Calculated properties

Calculations on substitutional N on an O site with added F near the amorphous SiO2/amorphous InGaZnO4 interface (within non-crystalline InGaZnO4, 6.5 Å from interface no. 1) with HISS (remark: one site in one model; the glass itself may hold the carrier; includes a wider rearrangement of the stack; an unsure charge correction; its depth differs with its charge; the same calculation in HSE06 missed its lab check) yield a +3/-2 trap level above the valence band edge of amorphous InGaZnO4 of 2.82 eV. With transition-state theory on RPBE with r2SCAN+rVV10's prefactor, we obtain for a lone W adatom on stepped Ir(111) at the B step (triangular microfacet) (remark: the same calculation in r2SCAN+rVV10 missed its lab check on barriers; the search for paths was incomplete; the adatom is metastable, as it's lower once it enters or rearranges the surface; a saddle lies slightly off the traced path) a k_hop,down per path (T = 25 °C) of 350 s⁻¹, a k_hop,down per path (T = 100 °C) of 33000 s⁻¹, a k_hop,down per path (T = 250 °C) of 6e+06 s⁻¹ and a k_hop,down per path (T = 400 °C) of 1.1e+08 s⁻¹. Calculations on an In atom (neighbours O at 2.05, 2.09, 2.11 and 2.11 Å; nearest metal Ga at 3.18 Å; 4.82 Å from the defect) at an O vacancy holding one H (charge 0; as H on metal; the missing O was bonded to 1 In and 2 Ga; nearest metals Ga at 1.8 Å, In at 2.2 Å, Ga at 2.3 Å, Ga at 3.3 Å and Ga at 3.7 Å) in a-InGaO (In:Ga = 1:2) with HSE06 on r2SCAN geometries (remark: a learned potential made the glass; this form is never the stable one in HSE06) yield a local s spin magnetization inside the PAW sphere of 0.005 electrons, an on-site p spin magnetisation within the PAW radius of 0.008 electrons and a spin-up minus spin-down d occupation in the atom's PAW sphere of 0.007 electrons. Calculations on substitutional Gd on the Zn site (GdZn) in ZnSe (each chemical potential set to the energy per atom of the pure element) with r2SCAN with HSE06 band edges (remark: the guest's 4f shell is frozen; not checked against measurements) yield a midgap formation energy of -1.77 eV and a preferred defect charge q with the electron chemical potential at mid-gap of 1 e. With r2SCAN+rVV10, we obtain for a gain peak (mostly the rock of CH3 bonded to N) in the infrared difference spectrum (after less before, reacting groups only, field normal to the surface, 20 cm-1 line width) of the step O-H* + Hf(NMe2)4 → O-Hf(NMe2)3* + HNMe2 on OH/4H-SiC(0001) (1 ML, Si on-top sites) (1.0 nm² surface cell) (remark: an idealized termination; the product may have lower forms) a vibrational frequency in the harmonic approximation of 1266 1/cm. With RPBE on r2SCAN+rVV10 geometries, we obtain for a shorted capacitor of wurtzite Ga0.67Sc0.33N (0001) between Rh(111) electrodes (8 cation planes thick, ordered alloy with zigzag chains of the rarer cation, fcc Rh strained to fit the film, abrupt single-domain model) (remark: not checked against measurements) a through-thickness electric field in the film (positive along P, negative against it) of 1.5 MV/cm. With DFT (PBEsol), we obtain for Mg interstitial migration in α-CaF2 (path: the lowest for long-range travel, charge +2) (remark: not checked against measurements) an activation energy for migration of 2.06 eV. With optB86b-vdW, we obtain for a single SnS2 sheet on a polar monolayer Al2Se3 substrate of the α-In2Se3 structure type (1×1 on 1×1, polar layer lattice-matched by strain and polarized toward SnS2, contact on its tetrahedral side) (remark: not checked against measurements; rough, as the gap is nearly or fully closed) a valence band discontinuity (Ev of SnS2 minus Ev of the polar layer) of -1.510 eV, a valence-band maximum (VBM) energy of SnS2 aligned to the vacuum beneath the polar layer of -7.863 eV, a CBM offset ΔE_CBM of SnS2 referenced to the polar layer of -1.582 eV and a conduction band minimum of SnS2 relative to the vacuum level below the polar layer of -6.361 eV. With B3LYP-D4/C-PCM, we obtain for the cleavage of the Si-H bond of Si(GeH3)3-H (a cluster model of SiGe) by F⁻ with NH4⁺ in aqueous solution (3 extra explicit H2O, [preassociated etchant] = 1 M, associative mechanism) (remark: this method missed its lab check) a rise in G at 25 °C evaluated between the same two points as the ωB97M-V barrier of 117.1 kJ mol⁻¹. With r2SCAN on r2SCAN+rVV10 geometries, we obtain for an F atom (in C4F3; bonded to C; F-C 1.33 Å) of reacted hexafluorobutadiene (split into 3 × F (on La) and C4F3 (on La and O)) on hexagonal La2O3 with a bare (0001) surface (adsorption density 0.83 nm⁻²) (remark: other products may be lower) a Bader charge on F in the ground state of -0.65 e. With r2SCAN ΔSCF, we obtain for a Ga atom (with a share of the trapped electrons; neighbours O at 1.89, 1.89, 2.02 and 2.16 Å; nearest metal In at 2.72 Å; 1.71 Å from the defect) at an O vacancy holding one H (charge -1; as H on metal; the missing O was bonded to 1 In and 3 Ga; nearest metals In at 1.5 Å, Ga at 1.7 Å, Ga at 2.1 Å, Ga at 2.7 Å and Ga at 3.0 Å) in a-InGaO (In:Ga = 1:1) (remark: not checked against measurements; a learned potential made the glass; metals trap two of the electrons, and in HSE06 such forms are almost never as stable as charge +1; includes a lasting rearrangement of the glass; without the cell's charged background, about 0.2 eV higher per unit of positive charge) a Ga 2p binding energy relative to the average for gallium in the defect-free film of -0.47 eV. With RPBE//r2SCAN+rVV10, we obtain for the ligand transfer F* + AlCl2(CH3) → Cl* + AlFCl(CH3), which hands Cl to a top Si atom (originally bonded to 3 N and 1 F) on (0001) surface of β-Si3N4 covered with 6.0 F/nm² and 6.0 NH/nm² (1.50 nm² supercell) (remark: not checked against measurements) an adsorption energy before reaction (negative if bound) of 0.01 eV, a ΔE_rxn (separated reactants → separated products) of 0.47 eV, a reaction energy from the separated reactants to the adsorbed products, before desorption of 0.45 eV and an energy to desorb the gaseous product of 0.02 eV. Calculations on CdTe (F-43m) at a substitutional As doping level of 9.0×10²⁰ cm⁻³ (Te-site dopant fraction x = 6.25%) (host at its undoped r2SCAN+rVV10 lattice constants, with regularly spaced neutral dopants) with DFT (r2SCAN) (remark: the same calculation in HSE06 missed its lab check) yield a relative change in the optical effective mass due to spin-orbit coupling for the undoped host at the same hole density in the rigid-band approximation of 15 %. Calculations on Be on B's site next to Si on B's site in h-BN (space group P63/mmc) (at the measured lattice, charge +1, spin 1/2, about C1 symmetry, nucleus: Si with 4 N at 1.63 to 1.99 Å, part of the defect, 4.06 Å from the atom with the most spin) with hybrid DFT (HSE06) (remark: the isotropic part lacks core polarization) yield an isotropic hyperfine constant a(²⁹Si) of 1.81 MHz and a ²⁹Si dipolar hyperfine coupling T (A∥ = a_iso + 2T) of -0.20 MHz. Calculations on the reaction OH* → O* + H* (decomposition of an adsorbed fragment; the group's H moves to a surface Si atom that is two bonds from its site, and its O atom bonds to a surface Ge atom that is bonded to its site) at the two atoms of one dimer (Si-OH and Si-H) on Si0.5Ge0.5(001)-(2×1) at the Si in-plane lattice parameter (ε = −2.0%), otherwise clean (2.36 nm² supercell) with transition-state theory on HSE06-D3(BJ)//r2SCAN+rVV10 (remark: r2SCAN+rVV10 missed its lab check on barriers; its electronic state is in doubt; one random arrangement of the alloy) yield a log10 of k in 1/s for the activated step at a temperature of 400 °C of 0.2, a log10 of k in 1/s for the activated step at a temperature of 600 °C of 3.1, a log10 of k in 1/s for the activated step at a temperature of 800 °C of 4.9 and a log10 of k in 1/s for the activated step at a temperature of 1000 °C of 6.1. With r2SCAN on HSE06 geometries, we obtain for a defect pair of substitutional Li on the Ga site and substitutional Mn on the Ga site (LiGa–MnGa) in GaN (charge -2, spin 2, about Cs symmetry, nucleus: Ga with 4 N at 1.92 to 1.96 Å, 3.2 Å from the atom with the most spin, mean of 2 alike) (remark: the isotropic part lacks core polarization; in a test radical the isotropic part was over 25% off the all-electron value) an isotropic hf interaction constant a of ⁶⁹Ga of 13.1 MHz and a ⁶⁹Ga anisotropic hyperfine parameter b (A∥ = a + 2b) of 0.77 MHz. With TASK, we obtain for a silicon vacancy (V_Si) in the vicinity of the Si(001)-Si3N4 interface (d = 3.8 Å into Si from interface 1, 4 bonded Si neighbours) (remark: one site in one model; one charge is only metastable; the defect moves or rebonds away from this site; includes a wider rearrangement of the stack; the carrier is trapped on other atoms nearby; not converged with the cell's size; the same calculation in HSE06 missed its lab check) a +2/0 CTL with respect to the VBM of Si of -0.08 eV. Calculations on beryllium and hafnium co-doped GaN, rocksalt phase, at 12.5% and 12.5% of the cation sites, respectively (zero pressure, one Ga36Be6Hf6N48 SQS) with HSE06 on r2SCAN+rVV10 geometries (remark: this method missed its lab check) yield a computed band gap (counting any defect levels) of 2.8 eV. With DFT (r2SCAN), we obtain for a defect pair of substitutional Mg on the Si site and a Na interstitial (Mg_{Si}–Na_{i}) in low quartz (SiO2) (charge-state-specific ground-state geometry) (remark: the supercell may bias an open shell's anisotropy; depends on the cell's size; not checked against measurements) a lowest principal value of the force dipole tensor at defect charge q = 0 (positive when it dilates the crystal) of -1.0 eV, a median of the three elastic dipole tensor eigenvalues for the defect with charge 0 (positive when the crystal tends to expand) of 8.0 eV and a largest principal value of the elastic dipole tensor in charge state 0 (positive for lattice expansion) of 16.6 eV. Calculations on O2 on a free-standing MoSe2 monolayer (non-dissociative adsorption, θ = 0.66 nm⁻²) with r2SCAN+rVV10 (remark: not checked against measurements; at best metastable, as a reacted form is lower in r2SCAN+rVV10) yield an E_ads (negative for stable adsorption) of -0.11 eV. With LAK with a full core hole on r2SCAN geometries, we obtain for an O atom (neighbours In at 2.13 Å (which has 6 O), In at 2.14 Å (5 O), In at 2.19 Å (6 O), In at 2.20 Å (7 O)) in amorphous In-Ga oxide (In:Ga = 3:1) (defect-free, quenched sample 7, 1 eV broadening, energy scale calibrated to ZnO's measured peak) (remark: such values missed their lab check; a learned potential made the glass) an O K-edge absorption onset at a cross section of 0.25 Mb of 531.83 eV, an intensity-weighted mean energy of the O K-edge absorption (528–548 eV) of 538.47 eV, an O K-edge XAS peak position (1st of 3 peaks) of 533.6 eV, an E_peak (O K-edge XAS, 2nd of 3 peaks) of 538.2 eV and an energy position of peak 3 of 3 in the O K-edge absorption spectrum of 542.0 eV. Calculations on F⁻ attack, with NH4⁺, on the Si-Si bond of SiH2-Si in water, at an edge site of a ten-atom Si cluster capped with H that models a Si(100) surface (3 extra explicit H2O, [preassociated etchant] = 1 M, associative mechanism) with PBE0-D3(BJ)/SMD//B3LYP-D4 (remark: this method missed its lab check) yield a relative Gibbs energy of the pre-reactive complex (25 °C, separated reactants as zero) of 24.9 kJ mol⁻¹, a free energy of the Si–F bond-forming transition state TS1 relative to the isolated reactants at 25 °C of 57.8 kJ mol⁻¹, a ΔG of the first intermediate (adduct) vs. separated reactants at 25 °C of 52.6 kJ mol⁻¹, a G_rel of the second TS (Si–Si bond rupture, 25 °C, zero at the isolated reactants) of 103.9 kJ mol⁻¹, a Gibbs free energy of the second intermediate (bond cleaved, new group on the central atom) relative to the separated reactants at 25 °C of 79.9 kJ mol⁻¹ and a Gibbs energy at 25 °C of the third activated complex (formation of the Si–O bond and transfer of hydrogen) taking the separated reactants as zero of 104.5 kJ mol⁻¹. With r2SCAN+rVV10, we obtain for the reaction O-H* + O-Al(acac)2* → (O)2Al(acac)* + Hacac (later ligand exchange; following O-H* + Al(acac)3 → O-Al(acac)2* + Hacac; the grafted Al is bonded to one O and two OH of the surface) on hydroxylated α-Al2O3(0001), with 15.3 bridging OH per nm² (1.37 nm² cell) a saddle-point distance R(H···O) of the bond formed in the reaction of 1.01 angstrom, a saddle-point distance R(O···H) of the bond broken in the reaction of 1.84 angstrom, a transition-state Al-O bond length, shorter of the two bonds broken of 1.86 angstrom and a transition-state Al-O bond length, longer of the two bonds broken of 3.41 angstrom. Calculations on the Mo/o-Hf0.5Zr0.5O2/Mo stack in short circuit ((001)-oriented Pca2_1 film, (110)-oriented metal) (8 cation planes thick, ordered alloy, bcc Mo strained to fit the film, abrupt single-domain model, polarization counted from cubic fluorite, with Ti in place of the metal of the electrode's first plane at its top interface, at the bottom electrode) with RPBE on r2SCAN+rVV10 geometries (remark: the same calculation in r2SCAN+rVV10 missed its lab check; a band edge is near the Fermi level in r2SCAN+rVV10, so carriers may spill into the film; electrons in the film probably pin an interface's barrier; includes any change in the interface's bonding) yield an electron barrier change ΔΦn upon polarization switching (away from the electrode minus toward it) of -0.17 eV. With DD-PBE0 on HSE06 geometries, we obtain for substitutional Al on the Y site (AlY) in cubic Y2O3 (charge +1, spin 1/2, on the Y site with 6 O at a mean 2.28 Å, about C1 symmetry, nucleus: O with 3 Y at 2.23 to 2.34 Å, with the most spin) an isotropic hyperfine parameter a for ¹⁷O of -43.2 MHz, an axial component of the ¹⁷O hyperfine tensor, (A∥ − A_iso)/2 of -122 MHz, an electric quadrupole interaction constant eQV_zz/h of O-17 of -14.7 MHz and a net unpaired spin inside the atomic Voronoi polyhedron of 0.824 electrons. Calculations on the decomposition of adsorbed Mo(acac)2 to adsorbed Mo(acac) and adsorbed acetylacetonate on Mo(111) (acac: acetylacetonate) with optB88-vdW//rev-vdW-DF2 (remark: the same calculation in rev-vdW-DF2 missed its lab check; an earlier saddle may be higher) yield an ETS − EIS, with the adsorbed reactant as initial state of 0.21 eV. Calculations on the reactant complex of the gas-phase oxidative addition RhCl(CO) + PH3 → RhH(PH2)Cl(CO) (triplet) with PW6B95-D3(BJ)//ωB97X-D3(BJ) (remark: not checked against measurements) yield a H − H(separated reactants) at 298 K of -86.7 kJ mol⁻¹. With DFT (r2SCAN), we obtain for interstitial H near the interfaces of Hf0.5Zr0.5O2 over SiO2 on Si(001) (0.7 Å into the amorphous SiO2 from interface 2, the first interface of SiO2 with Hf0.5Zr0.5O2, bonded to 1 O at charge +1, bonded to 1 Hf + 1 Zr at charge -1, Fermi level at the VBM of Si, against H2 molecules) (remark: one site in one model; not checked against measurements) a formation energy, charge state +1 of 0.11 eV. Calculations on gaseous Si(iPr)3 (name: triisopropylsilicon) with G0W0@ωB97X-D3(BJ)//ωB97X-D3(BJ) (remark: not checked against measurements) yield an EB of occupied level 1 (numbered from the HOMO, degenerate levels grouped) of 7.3 eV, an EB of occupied level 2 (numbered from the HOMO, degenerate levels grouped) of 9.7 eV, an EB of occupied level 3 (numbered from the HOMO, degenerate levels grouped) of 12.0 eV, an EB of occupied level 4 (numbered from the HOMO, degenerate levels grouped) of 12.2 eV, an EB of occupied level 5 (numbered from the HOMO, degenerate levels grouped) of 12.7 eV and an EB of occupied level 6 (numbered from the HOMO, degenerate levels grouped) of 13.1 eV. Calculations on HfS2 (P-3m1) with P on 2.08% of the S sites (6.2×10²⁰ cm⁻³) (layered bulk, periodic dopants (q = 0), undoped r2SCAN+rVV10 cell, w/o SOC) with r2SCAN on r2SCAN+rVV10 geometries (remark: not checked against measurements) yield a doping-induced shift of the lowest level of the split conduction band edge (minority spin) of 0.001 eV, a spectral weight, lowest split CBM level (minority spin) of 87 %, a shift due to doping of the second-lowest minority-spin level arising from the splitting of the conduction band minimum (CBM) of 0.184 eV and a spectral weight of the second-lowest minority-spin level derived from the conduction-band edge of 8 %. With rev-vdW-DF2, we obtain for the reaction HF* → F* + H* on Si-terminated PtSi(011) (axes b < a < c) precovered with 5.7 F per nm² (supercell area of 1.58 nm²) (remark: the surface itself rearranges; counts from the reactant's rearranged layer; the top may be too high, as its layer is in a higher form than the reactant's) a stretched F-H bond length in the TS geometry (bond breaking) of 1.20 angstrom, an imaginary frequency of the transition state (magnitude, rigid slab) of 858 1/cm, a net charge on the adsorbate at the saddle point (Bader partitioning) of -0.34 e and a ZPE correction to the forward barrier of -0.15 eV. Calculations on In on Si's site next to interstitial Ni in diamond cubic Si (space group Fd-3m) (charge 0, spin 1/2, about Cs symmetry, nucleus: Ni with 5 Si at 2.27 to 2.37 Å and 1 In at 2.53 Å, part of the defect and with the most spin) with PBEsol on HSE06 geometries (remark: not checked against measurements) yield a NQCC of ⁶¹Ni of 0.93 MHz.